Calculated properties

Task: estimate the HSE result for the (100) surface of Sn3Sb2As in I4/mmm (8.5 Å film) (remark: doubtful: it includes the strain energy of another functional's geometry).
Answer: surface energy per unit area 0.33 J m-2

Q: What does r²SCAN give for a bismuth atom occupying a tin lattice site in lead metastannate (PbSnO₃) in R-3 (1 out of 8)?
A: The energy of substitution is 3.26 eV.

Task: estimate the GGA-PBEsol result for Ag₈Cr in I4/mmm.
Answer: transverse wave speed cT in a polycrystalline solid 1.867 km s⁻¹ and Debye temperature from elastic constants 245.7 K

Q: What does GGA-PBEsol give for Pd₈MgCa₃ in R3m?
A: The near-Fermi-level density of states (DOS, window half-width ≈ 0.4 eV) is 0.599 states/eV per atom.

Task: estimate the r2SCAN+D3(BJ) result for As substituting for Se in Pt5S8Se2 in P-3m1 (1 in 6).
Answer: calculated gap between the highest occupied and lowest unoccupied levels 0.000 eV

Task: estimate the r²SCAN result for Ga₄InP₂As₃ in I-4m2.
Answer: lattice parameter along the a axis 4.008 Å and cell length c 28.40 Å

Q: What does TM give for Ga₂ZnY₃ in P4/mmm (remark: doubtful)?
A: The near-Fermi-level density of states (DOS, window half-width ≈ 0.2 eV) is 0.513 states/eV per atom.

Task: estimate the r2SCAN+D3(BJ) result for 4Ha-niobium diselenide.
Answer: near-Fermi-level density of states (DOS, window half-width ≈ 0.4 eV) 0.723 states/eV per atom

Task: estimate the r²SCAN result for neutral nitrogen at an interstitial site in Nb₂ZrC₃ in Immm (30 atoms/cell).
Answer: near-Fermi-level density of states (DOS, window half-width ≈ 0.4 eV) 0.297 states/eV per atom

Task: estimate the WC result for a neutral Ba vacancy in BaCrNiAs2 in I-4m2 (25-atom cell).
Answer: near-Fermi-level density of states (DOS, window half-width ≈ 0.4 eV) 0.452 states/eV per atom, electron spin polarization in an energy window around EF 42.00 %, net spin magnetic moment per cell 8.009 μ_B and maximum local spin moment 2.092 μ_B

Q: What does optB88-vdW give for a 2D sheet of OsNaOCl₄ in C2/m (1 monolayer) (remark: doubtful: it includes the strain energy of another functional's geometry)?
A: The formation energy per atom is -1.18 eV/atom.

Task: estimate the SevenNet-l3i5 (machine-learned potential) result for Ba2Sn2S5O in I4/mmm.
Answer: compression modulus 62 GPa